DFT results

1. BaAg2TiS4 (No. 23): r²SCAN with spin–orbit coupling valence-band spin splitting Δv 0.00 meV, valence-band spin-splitting coefficient α 0.14 eV Å, conduction band spin-splitting energy 0.00 meV, conduction-band spin-splitting coefficient α 0.09 eV Å
2. Ca8Rh2Ga (No. 8): r²SCAN Bader partial charge averaged over Ca sites 1.14 e, Bader partial charge averaged over Rh sites -3.24 e, Bader partial charge averaged over Ga sites -2.64 e
3. Nd2MgRuO6 (No. 14): r²SCAN Bader partial charge averaged over Nd sites 2.21 e, Bader partial charge averaged over Mg sites 1.75 e, Bader partial charge averaged over Ru sites 1.80 e, Bader partial charge averaged over O sites -1.33 e
4. Ca2Mg2In2N (No. 141): r²SCAN real dielectric function ε1(633 nm) 1.3, imaginary part of the dielectric function at 633 nm 29
5. Ag2AsS2 (No. 7): r²SCAN pressure derivative of the band gap -9.1 meV/GPa, theoretical derivative of the band gap with respect to ln V 0.41 eV, theoretical volume deformation potential of the minimum direct band gap -0.04 eV, B 44.8 GPa
6. zinc orthostannate (No. 65): r²SCAN ratio of bulk to shear moduli (K/G) 2.96, P-wave velocity VP 6.21 km s⁻¹, transverse sound velocity 3.00 km s⁻¹, average sound velocity 3.37 km s⁻¹, ΘD 442 K, κ_min 1.3 W/(m·K)
7. Sr3TeO6 (R-3): r²SCAN splitting of the top two valence bands 0.00 eV
8. C10H4O2S4 (No. 2): r²SCAN+rVV10 shifted to the HSE06 gap theoretical offset of the absorption onset above the band gap 0.03 eV, photon energy at which the direct absorption coefficient reaches 10 μm⁻¹ 3.36 eV, ideal solar cell efficiency for a 0.5 μm thick absorber with direct absorption only 25.5 %
9. Ir2AuSn4 (No. 166): r²SCAN ħω_p (intraband, unscreened) 5.59 eV, smallest principal value of unscreened ħω_p 3.93 eV, lowest plasmon energy 16.06 eV, αs (opaque sample) 41 %, visible light transmittance of a 10 nm film 28 %, bandwidth of hyperbolic dispersion 0.00 eV
10. Pd3SbAs (No. 12): r²SCAN ħω_p (intraband, unscreened) 3.78 eV, smallest principal value of unscreened ħω_p 3.13 eV, lowest plasmon energy 13.04 eV, −ε1/ε2 at 633 nm 0.47, αs (opaque sample) 36 %, visible light transmittance of a 10 nm film 25 %
11. Ti3PtAl2N (Fd-3m): r²SCAN formation energy -1.2 eV per atom
12. Ca2Pd7Al12 (No. 174): r²SCAN λ at the reflectance dip 460 nm, reflectance at the dip 48 %
13. Tl2Mo7O22 (No. 15): r²SCAN with spin–orbit coupling valence-band spin splitting Δv 0.00 meV, valence-band spin-splitting coefficient α 0.00 eV Å, conduction band spin-splitting energy 0.00 meV, conduction-band spin-splitting coefficient α 0.00 eV Å
14. BaTi4N6 (No. 63): r²SCAN hole effective mass along a 0.68 m0, hole effective mass along [010] 1.6 m0, mh* (∥ c) 2.7 m0
15. WO(PO4) (C2/c): r²SCAN+U Vzz at the W nucleus 7.41 ×10²¹ V/m², asymmetry parameter of the electric field gradient at W 0.84, Vzz at the P nucleus 1.61 ×10²¹ V/m², asymmetry parameter of the electric field gradient at P 0.99
16. C21H14BrClN2 (No. 2): r²SCAN+rVV10 splitting of the top two valence bands 0.00 eV
17. Nb2NiSe2S4 (No. 12): r²SCAN+rVV10 R(450 nm) 35 %, R(550 nm) 34 %, R(633 nm) 36 %, R(650 nm) 36 %
18. AgCrO3F (C2/m): r²SCAN shear modulus 4.2 GPa, elastic modulus (E) 11.4 GPa, Poisson's coefficient ν 0.35, density 4.27 g/cm^3, B 8.2 GPa, A^U 11
19. SrCa5Br12 (No. 12): r²SCAN+rVV10 Bader partial charge averaged over Sr sites 1.58 e, Bader partial charge averaged over Ca sites 1.56 e, Bader partial charge averaged over Br sites -0.78 e
20. Mg3Cu4Zn2 (No. 12): r²SCAN Cu 3d partial density of states at the Fermi level per eV per Cu atom 0.085, Zn 3d partial density of states at the Fermi level per eV per Zn atom 0.007
21. Fr2FeS2 (No. 72): r²SCAN with spin–orbit coupling μ_orb of Fe (spins ∥ b) 0.055 Bohr magnetons, μ_orb of Fe (spins ∥ a) 0.055 Bohr magnetons
22. La2NiPt6B (No. 166): r²SCAN net magnetization 0.0 μB per atom
23. Ca2AgHgF8 (P-1): r²SCAN shifted to the HSE06 gap photon energy at which the direct absorption coefficient reaches 1 μm⁻¹ 3.09 eV, theoretical offset of the absorption onset above the band gap 0.02 eV, photon energy at which the direct absorption coefficient reaches 10 μm⁻¹ 4.77 eV, linear absorption coefficient (direct transitions, 589 nm) 0.00 per μm, ideal solar cell efficiency for a 0.5 μm thick absorber with direct absorption only 2.9 %
24. Mn2Ni5Sn (No. 55): r²SCAN maximum ρλ over the transport axes 20.6 ×10⁻¹⁶ Ω m², spin polarization P of the electric current 83 %